DFT results

KLuO$_2$ (11$\bar{2}$0) surface [No. 194], film thickness 5.0 Å by DFT-PBEsol -> ionization energy 2.96 eV
Ba$_2$Se$_3$ (001) surface [No. 2], film thickness 6.5 Å by DFT (r2SCAN) -> ionization energy 4.12 eV
S$_2$Se$_2$SnZr [No. 31], 2D slab, 2-layer-thick film by HSE06+D3(BJ) -> ionization energy 6.69 eV
Sc$_2$Te$_3$ (010) surface [No. 71], film thickness 17.3 Å by DFT-PBEsol -> ionization energy 4.86 eV
Cl$_6$Cu$_2$Te [No. 148], 2D slab, 2-layer-thick film by DFT (LDA) -> ionization energy 6.25 eV
MoReS$_6$Ta [No. 8], 2D slab, 2-layer-thick film by r2SCAN+D3(BJ) (remark: doubtful) -> ionization energy 5.44 eV
AgAlO2 [Pna21], (100) surface, 13.4 Å film by v2-sregTM -> ionization energy 5.34 eV
MgNaO$_2$Rb, (001) slab, thickness: approx. 9 Å, indexing: ordered cell, substitution: K for outermost Rb by rVV10 -> ionization energy 3.89 eV
Cd$_4$S$_3$Te (010) surface [No. 8], film thickness 8.5 Å by DFT-PBEsol -> ionization energy 5.82 eV
RhSSb (001) surface [No. 198], film thickness 6.0 Å by DFT (LDA) -> ionization energy 5.08 eV
Sr3As2 [Immm], (010) surface, 11.9 Å film by hybrid DFT (HSE06) -> ionization energy 3.32 eV
CaO (10$\bar{1}$1) surface [No. 194], film thickness 8.3 Å by HISS -> ionization energy 6.56 eV
PtSSi (100) surface [No. 29], film thickness 5.8 Å by DFT (r2SCAN) -> ionization energy 6.04 eV
AsLi$_6$Sb (11$\bar{2}$0) surface [No. 187], film thickness 4.5 Å by DFT-PBEsol -> ionization energy 3.40 eV
AgBS$_2$ (001) surface [No. 4], film thickness 14.2 Å by DFT (LDA) -> ionization energy 5.69 eV
HgS [Pmmn], (100) surface, 6.3 Å film by DFT-PBEsol -> ionization energy 5.82 eV; vs experiment: HgS (phase not stated): ionisation energy = 5.9 eV (photoelectric threshold)
As$_4$GaIn$_3$ (11$\bar{2}$0) surface [No. 156], film thickness 6.3 Å by rev-vdW-DF2 -> ionization energy 5.34 eV
VSe2H, sheet by HISS -> ionization energy 6.62 eV
RbScTe$_2$ (11$\bar{2}$0) surface [No. 166], film thickness 6.4 Å by HISS -> ionization energy 4.60 eV
AgNCO [P21/m], sheet, 3 layers by vdW-DF-C09 -> ionization energy 7.32 eV
orthorhombic ordered Ba0.5Ca0.5O(010) slab [Pnma, No. 62], 3.7 Å thin film by HSEsol -> ionization energy 3.13 eV
As$_2$Cs$_2$Ga$_2$O, (110) slab, thickness: approx. 8 Å, indexing: ordered cell, substitution: Tl for outermost Cs by DFT (r2SCAN) -> ionization energy 4.66 eV
RbKC2 [Pnma], (010) surface, 8.6 Å film by hybrid DFT (HSE06) -> ionization energy 4.30 eV
HfSnGe2O8 [Cmmm], (100) surface, 9.7 Å film by vdW-DF3-opt2 -> ionization energy 7.97 eV
HfSeTe (001) surface [No. 216], film thickness 10.9 Å by HISS -> ionization energy 5.79 eV
Pb$_4$S$_3$Se$_2$Sn (010) surface [No. 8], film thickness 4.2 Å by DFT (r2SCAN) -> ionization energy 4.91 eV
Cu$_2$S$_4$SiSr (100) surface [No. 121], film thickness 15.3 Å by HSE03 -> ionization energy 5.46 eV
Bi$_5$S$_2$SbTe$_7$ [No. 8], 2D slab, 1-layer slab by r2SCAN+rVV10 -> ionization energy 5.64 eV
CsAlH2 [Cmcm], (100) surface, 8.9 Å film by r2SCAN+SOC -> ionization energy 2.25 eV
BiCsRbTl (010) surface [No. 44], film thickness 15.7 Å by hybrid DFT (HSE06) -> ionization energy 2.30 eV
InSeF [C2/m], sheet, 1 layer by r2SCAN+rVV10 -> ionization energy 6.44 eV
AlBa$_2$PSi (010) surface [No. 11], film thickness 17.3 Å by DFT (r2SCAN) -> ionization energy 2.94 eV